Formula & Symmetry & Theory & Result \\
\hline
Mg10Ni5Sc4O21 & C2/m & HSE06 hybrid DFT & theoretical smallest direct gap 4.98 eV; density 4.38 g/cm^3; signed distance to the hull of all other phases (positive above) 48 meV per atom \\
Ba3TeS2 & P-3m1 & HSE06 hybrid DFT & theoretical smallest direct gap 2.64 eV; theoretical band-gap energy (incl. SOC) 2.04 eV \\
AgAsSe & Pnma & HSE06 hybrid DFT & theoretical smallest direct gap 0.10 eV; theoretical band-gap energy (incl. SOC) 0.00 eV \\
CaPbAlNbO6 & R3 & HSE06 hybrid DFT & theoretical smallest direct gap 4.23 eV; theoretical band-gap energy (incl. SOC) 3.84 eV \\
Hg2Ru2O7 & Fd-3m & r2SCAN meta-GGA & theoretical smallest direct gap 0.08 eV \\
CsCu2NbSe4 & Ama2 & HSE06 hybrid DFT & theoretical smallest direct gap 2.50 eV; theoretical band-gap energy (incl. SOC) 2.46 eV; density 4.75 g/cm^3; signed distance to the hull of all other phases (positive above) -16 meV per atom \\
Cs2Mg2(NH2)Br5 & Amm2 & HSE06 hybrid DFT & theoretical smallest direct gap 5.27 eV; theoretical band-gap energy (incl. SOC) 5.19 eV \\
Cr2VBO6 & Pnma & HSE06 hybrid DFT & theoretical smallest direct gap 2.92 eV \\